Computed values

DFT-PBEsol gives D022 Ni3Ta (#139) a N(E) within ~0.2 eV of EF of 0.370 states/eV per atom, an average electron speed at the Fermi level of 4.432 10⁵ m/s, a directionally averaged bare plasma frequency of 4.303 eV, an ωp (basal plane) of 4.536 eV, a c-axis Drude plasma frequency of 3.793 eV and a ⟨ρλ⟩ (orientational average) of 13.23 10⁻¹⁶ Ω m².

DFT-PBE gives Y4Cr6Pt7 (R-3m) an enthalpy of formation of -0.44 eV/atom.

WC predicts that tetragonal AsBaPPd2 (#99) ([001], [100] shear strain component = +4.5%) has a N(E) within ~0.2 eV of EF of 0.387 states/eV per atom.

DFT-PBEsol predicts that InGaO3 (R-3) (+1% biaxial strain in the (0001) plane) has a theoretical Eg of 1.53 eV. In the lab, unstrained InGaO3 (β-Ga2O3 type, C2/m) shows a band gap of 3.3 eV (approximate).